{"compound": "Ba₃Sn₂BiO₉", "space_group": "P3̄m1, no. 164", "system": "neutral vacancy on the barium sublattice (site 2 of 2), 30-atom host supercell", "method": "LDA", "remark": "doubtful: the average over energy may be far from the value at the Fermi level itself, and can even change the other way", "DOS within ~0.4 eV of E_F [states/eV per atom]": 0.318}
{"compound": "MnFe₅Co₆", "space_group": "C2/m, no. 12", "method": "r2SCAN", "DOS within ~0.4 eV of E_F [states/eV per atom]": 0.260, "spin polarisation near the Fermi level [%]": 4.75, "largest local magnetic moment (spin contribution) [Bohr magnetons]": 3.446}
{"compound": "Y₈As₃Te₄Se", "space_group": "R3̄m, no. 166", "system": "substitutional zirconium on the yttrium site (next to 3 As and 3 Te), 1 in every 16 substituted", "method": "r2SCAN", "DOS within ~0.4 eV of E_F [states/eV per atom]": 0.387}
{"compound": "YIrZn", "space_group": "P31m, no. 157", "method": "r2SCAN", "DOS within ~0.4 eV of E_F [states/eV per atom]": 0.448}
{"compound": "NbC", "space_group": "P6₃/mmc, no. 194", "system": "neutral vacancy on the niobium sublattice (site 1 of 2), 48-atom host supercell", "method": "vdW-DF3-opt2", "DOS within ~0.4 eV of E_F [states/eV per atom]": 0.347}
{"compound": "Ti₂AgAl₃", "space_group": "P3m1, no. 156", "method": "BEEF-vdW", "DOS within ~0.4 eV of E_F [states/eV per atom]": 0.731}
{"compound": "Ba₂CaRuO₆", "space_group": "I4/m, no. 87", "method": "HSE06", "remark": "not the ground state", "DOS within ~0.4 eV of E_F [states/eV per atom]": 0.095, "spin polarisation near the Fermi level [%]": 84.73, "largest local magnetic moment (spin contribution) [Bohr magnetons]": 1.188}
{"compound": "SrCa₂Pd₂", "space_group": "P4/mbm, no. 127", "system": "substitutional gold on the palladium site, 1 in every 12 substituted", "method": "HSE06", "DOS within ~0.4 eV of E_F [states/eV per atom]": 0.374}